Computed values

Within a collision-limit estimate on ωB97M-V//PBE0-D3(BJ), the gas-phase reaction SiH3(NHEt) → SiH3 + NHEt (remark: not checked against measurements) is found to have a log10 of the upper limit to the high-pressure-limit rate constant (s⁻¹) at 200 °C of -26.1, a log10 of the upper limit to the high-pressure-limit rate constant (s⁻¹) at 300 °C of -18.3 and a log10 of the upper limit to the high-pressure-limit rate constant (s⁻¹) at 400 °C of -12.9.
Within a collision-limit estimate on PBE0-D3(BJ), the gas-phase reaction GeH2(CO) → GeH2 + CO (remark: not checked against measurements) is found to have a log10 of the upper limit to the high-pressure-limit rate constant (s⁻¹) at 200 °C of 6.4, a log10 of the upper limit to the high-pressure-limit rate constant (s⁻¹) at 300 °C of 8.1 and a log10 of the upper limit to the high-pressure-limit rate constant (s⁻¹) at 400 °C of 9.3.
the gas-phase reaction As(SiH3)Cl2 → AsCl2 + SiH3 was studied in a collision-limit estimate on r2SCAN-D4//PBE0-D3(BJ) (remark: not checked against measurements), where its log10 of the upper limit to the high-pressure-limit rate constant (s⁻¹) at 200 °C equals -6.1, its log10 of the upper limit to the high-pressure-limit rate constant (s⁻¹) at 300 °C equals -1.9 and its log10 of the upper limit to the high-pressure-limit rate constant (s⁻¹) at 400 °C equals 1.0.
Within a collision-limit estimate on ωB97M(2)//PBE0-D3(BJ), the gas-phase reaction HfEt2 → HfEt + Et (remark: not checked against measurements) is found to have a log10 of the upper limit to the high-pressure-limit rate constant (s⁻¹) at 200 °C of -12.3, a log10 of the upper limit to the high-pressure-limit rate constant (s⁻¹) at 300 °C of -6.8 and a log10 of the upper limit to the high-pressure-limit rate constant (s⁻¹) at 400 °C of -3.0.